First-principles data

Q: What does r²SCAN+rVV10 give for tricarbonyl(2,3-dimethylbutadiene)ruthenium adsorbed on chlorinated m-HfO2(-111) (2.3 terminal Cl/nm², 6.9 bridging Cl/nm²) (cell footprint 1.31 nm²) (remark: includes the strain of a crowded layer)?
A: The difference in cell dipole moment, after minus before adsorption (positive if its positive end points outward) is 0.05 e Å, the zero-point energy correction to the adsorption energy is 0.02 eV and the harmonic entropy change of adsorption, ΔS_ads(250 °C, 1 bar) is -195 J/(mol K).